ωB97X-D3(BJ) gives the gas-phase oxidative addition NbHCp2 + SiH2Cl2 → NbH2(SiHCl2)Cp2 a Hirshfeld stockholder charge of the first reactant's niobium atom of 0.39 e, a second reactant's reacting Si–H bond length of 1.47 Å, a Si–H Mayer bond order in the second reactant (reacting bond) of 0.94 and a Si Hirshfeld charge (reactant 2) of 0.35 e.